DFT results

| formula | space group | case | method | remark | result |
|---|---|---|---|---|---|
| tetragonal Be2PbSiP4 | I-4 | - | SG4 | - | energy of formation -0.1 eV per atom |
| monoclinic Hg2Pb2AsP2Sb | C2 | - | r²SCAN+rVV10 | - | volume 29 Å³ per atom |
| hexagonal NaLuO2 | P63/mmc | - | r²SCAN | - | density 7.216 g/cm³; mean distance to the nearest neighbour 2.304 Å; lattice constant a 3.307 Å; lattice constant c 11.18 Å; mean distance from the Lu site to its 6 nearest neighbours 2.235 Å |
| PdAu2In | Fm-3m | - | r²SCAN | - | volume 18 Å³ per atom |
| Pt6ZnSb | Fm-3m | - | r²SCAN+SOC | - | density of states within about 0.2 eV of the Fermi level 0.503 states/eV per atom |
| trigonal PtSnTe3S | P3m1 | - | SCAN+rVV10 | - | volume 25 Å³ per atom |
| monoclinic ScInS3 | P21/m | - | rVV10 | - | calculated band gap 1.5 eV |
| tetragonal Sr2NaLaIr | P4/mmm | - | r²SCAN-L | - | calculated band gap 0.0 eV |
| tetragonal Y2ScInN4 | P4/mmm | - | r²SCAN+rVV10 | - | calculated smallest direct gap 0.259 eV |
| trigonal In3GaAl2N6 | P3m1 | +1.2% biaxial strain parallel to (0001) | PBEsol | - | calculated smallest direct gap 0.507 eV |
| hexagonal YCsO2 | P63/mmc | - | HSE06 | - | calculated smallest direct gap 2.749 eV |
| monoclinic Y4HfZrN6 | C2/m | -2.4% biaxial strain parallel to (001) | r²SCAN | - | longest distance from N to its first shell of neighbours 2.446 Å; strain normal to the (001) plane 1.306 % |
| rhombohedral BiAsSe3 | R3m | pressure: 2 GPa | rVV10 | - | volume 26 Å³ per atom |
| orthorhombic Ga4PAsSb2 | Pmm2 | -1.5% axial strain in the [010] direction | HSE06 | - | longest distance from As to its first shell of neighbours 2.500 Å; mean transverse strain 0.323 % |
| rhombohedral YLaAl2O6 | R-3 | - | PBEsol | - | energy of formation -3.2 eV per atom |
| monoclinic SrCdIn | C2/m | - | PBEsol | - | bulk modulus 41 GPa |
| monoclinic Tl4Pt2S2TeSe | Cm | - | HSE06 | doubtful | calculated band gap 0.4 eV |
| cubic TaNi5 | F-43m | +2.4% axial strain in the [111] direction | r²SCAN | - | density of states within about 0.2 eV of the Fermi level 0.706 states/eV per atom; energy relative to the unstrained cell 6.433 meV/atom; uniaxial stress, positive in tension 7.378 GPa |
| tetragonal Sc5Co4Pt | P4/mmm | - | HSE06 | - | net moment 0.1 μB per atom |
| tetragonal Ti3RePt2 | P4/mmm | - | r²SCAN | - | energy of formation -0.8 eV per atom |
| AlBN2 | Pm | +3.6% biaxial strain in the (100) plane | rev-vdW-DF2 | - | energy relative to the unstrained cell 19.13 meV/atom; mean in-plane stress, positive in tension 8.230 GPa |
| cubic OsPdAs | F-43m | - | HSE06 | - | density of states within about 0.2 eV of the Fermi level 0.323 states/eV per atom; mean Fermi velocity 9.358 10⁵ m/s |
| La2PtGe | Amm2 | - | HSE06 | - | density of states within about 0.2 eV of the Fermi level 0.305 states/eV per atom; mean Fermi velocity 4.560 10⁵ m/s; shear modulus (Hill average) 28.90 GPa; Young's modulus (Hill average) 76.64 GPa; Poisson's ratio (Hill average) 0.326; longitudinal speed of sound in a polycrystal 3.619 km/s |
| Ti4GaGe | P4/mmm | - | LDA | - | density of states within about 0.2 eV of the Fermi level 0.680 states/eV per atom |